Compound & Symmetry & System & Functional & Remark & Result \\
\hline
Sn substituting for Al at the Σ5 (310)[001] symmetric tilt grain boundary in CsCl-type NiAl & - & substituting on the most open Al site, one solute atom per 0.78 nm² & r2SCAN meta-GGA & not checked against measurements & segregation energy from a substitutional site in bulk NiAl (negative if bound) -0.89 eV \\
amorphous Si3N4 with 4.3 NH2 and 4.3 NH per nm² & - & reaction [C2H3O2]* + WF6 → F* + [C2H3O2]WF5 at a full inhibitor layer of acetic acid (bound by AcOH + NH2* → C2H3O2* + NH3; 4.3 per nm²), 1.16 nm² cell & optB88-vdW//r2SCAN+rVV10 & not checked against measurements; its edge-sharing tetrahedra may be unusually reactive; one patch of a glass that a learned potential made; the slab has a lower form & reaction energy (from the separated reactants to the separated products) 0.17 eV \\
wurtzite ZnO & P63mc & Fe on Zn's site, charge +1, 5 unpaired electrons, no free-carrier scattering, 1e20 defects/cm³, averaged over directions & HSE06 (partly with r2SCAN force constants) + T-matrix and Boltzmann transport & the same calculation in r2SCAN missed its lab check on dopants that give free carriers; the defect's scattering is probably a little low; leaves out scattering by the defect's spin or reorientation & reduction of the lattice thermal conductivity at 300 K 7.3 %; added thermal resistivity at 300 K 1.5 m K/kW \\
α-cristobalite SiO2(101) surface with 4.9 single silanol groups per nm² & - & Sn atom (in Cl3H2HfO3Sn; bonded to 3 O, and to 2 O of the surface) of the adsorbed product of the step Sn-O-H* + HfCl4 → Sn-O-HfCl3* + HCl (earlier: SnCl4 binds at O-H and loses Cl as HCl, then H2O replaces the grafted group's Cl with OH, releasing HCl (three times)), coverage 0.61 per nm² & HSE06 ΔSCF on r2SCAN+rVV10 geometries & not checked against measurements; the product may have lower forms & core-level Sn 3d5/2 binding-energy shift (relative to Sn bonded to 4 Cl in gaseous SnCl4) -1.09 eV \\
gas-phase bond cleavage in HONO⁻ yielding N(OH) + O⁻ & - & parent molecule: nitrous acid & ωB97M-V//ωB97X-D3(BJ) & not checked against measurements & dissociation energy at 0 K 4.35 eV \\
reaction Ir(EtCp)(chd)(g) + 3/2 HCHO(g) → Ir(s) + C6H6(g) + 7/2 C2H4(g) + 3/2 CO(g) & - & chd: 1,3-cyclohexadiene & rev-vdW-DF2 & this method missed its lab check, putting depositions too far uphill & electronic reaction energy 1.03 eV; reaction free energy with each gas at 1 bar (200 °C) -1.97 eV; reaction free energy with each gas at 1 bar (300 °C) -2.54 eV; reaction free energy with each gas at 1 bar (400 °C) -3.11 eV \\
reaction SO2F2⁺(g) → SOF2(g) + O⁺(g) & - & - & ωB97M-V//ωB97X-D3(BJ) & not checked against measurements & dissociation energy at 0 K 5.01 eV \\
amorphous In-Ga-Zn-O (In:Ga:Zn = 2:3:1) & - & O atom (bonded to 2 In and 2 Ga; 3.30 Å from the defect) at an O vacancy (charge 0; the missing O was bonded to 1 In, 1 Ga and 1 Zn; nearest metals Ga at 1.4 Å, Zn at 2.0 Å, In at 2.0 Å, In at 3.3 Å and Zn at 3.4 Å) & LAK on r2SCAN geometries & such values missed their lab check; a learned potential made the glass & quadrupole coupling C_Q of ¹⁷O 1.86 MHz \\
InGaZnO4 & P2/m & Si on Ga's site next to Zn on Ga's site, Ga and Zn ordered in rows, charge +1, spin 1/2, about C1 symmetry, nucleus: O with 1 Zn at 1.97 Å and 3 In at 2.16 to 2.18 Å, 2.88 Å from the atom with the most spin & PBEsol on HSE06 geometries & - & isotropic ¹⁷O hyperfine coupling a -4.47 MHz; axial ¹⁷O hyperfine coupling b (A∥ = a + 2b) -10.7 MHz; quadrupole coupling eQVzz/h of ¹⁷O -1.07 MHz; net spin on the atom (in its Voronoi cell) 0.066 electrons \\
gaseous MoO(OEt)⁻ & - & anion of: ethoxooxomolybdenum & ωB97M-V//ωB97X-D3(BJ) & - & ground-state spin multiplicity 3 \\
monoclinic ZrO2 & P21/c, no. 14 & Si(Zr), net spin 1 μB at charge +1 and 0 μB at charge 0, in a metastable form at charge +1 & r2SCAN meta-GGA & such barriers missed their lab check, and real ones can be far lower & classical capture barrier from the configuration-coordinate curves (electron capture at charge +1) 1.13 eV \\
intermetallic RhAl & Pm-3m, no. 221 & Cl bound to the Al vacancy, Cl next to 8 Rh and 6 Al, including the vacancy's formation, Cl taken from HCl with release of H2, removed Al referred to the pure element & r2SCAN meta-GGA & not checked against measurements & solution energy (without zero-point energy) 5.89 eV; solution energy (with zero-point energy) 5.87 eV \\
free-standing (011) slab of polar orthorhombic (Pca21) Hf0.5Zr0.5O2 with 3 cation layers & - & polar axis c, Hf and Zr in alternate planes, bare, faces named by its polarization as cut & r2SCAN on r2SCAN+rVV10 geometries & not checked against measurements; the film left that phase as it relaxed, and what it became depends on the search & excess energy per surface area (mean of both faces, relative to the crystal) 1.488 J/m²; energy relative to the bulk monoclinic (P21/c) phase 1215.2 meV per cation; vacuum level at the polarization's positive face minus that at its negative face -1.42 eV \\
Ge–O bond cleavage in GeF3-OSiH3 (a cluster model of SiGe oxide) by H3PO4 in aqueous solution & - & 3 further explicit waters, etchant at 1 mol/L, associative path & LC-ωPBE-D3(BJ)/SMD//B3LYP-D4 & this method missed its lab check; no saddle was found, so a constrained structure stands in for it & Gibbs energy of the first transition state relative to the separated reactants (Ge-O forms and H transfer, 25 °C) 35.6 kJ/mol \\
Si(100)-(2×1) surface with every surface dimer terminated by one F per atom & - & etch step (*Si)2(*SiF)Si• + CH3F(g) → (*Si)2(*SiF)SiF + CH3(g) (the dangling bond taking F from CH3F), 1.18 nm² cell & rev-vdW-DF2//r2SCAN+rVV10 & r2SCAN+rVV10 missed its lab check on barriers; a higher saddle may lie on the way; a lower path may exist; a structure isn't fully relaxed; its electronic state is in doubt; semilocal DFT tends to lower or remove radicals' barriers & activation barrier (from the adsorbed state) 0.50 eV; transition-state energy (relative to the separated reactants) 0.10 eV; reverse barrier (from the adsorbed products) 0.93 eV; overall barrier (largest rise from any state to a later one, desorption included) 0.50 eV \\
cyclo[CH2CH2CH2CH2CH2] adsorbate on the Al-terminated (100) surface of RuAl & - & - & r2SCAN+rVV10//rev-vdW-DF2 & the same calculation in rev-vdW-DF2 missed its lab check & adsorption energy (negative if bound) -0.41 eV; formation energy (against CH4(g) and H2(g)) 3.52 eV \\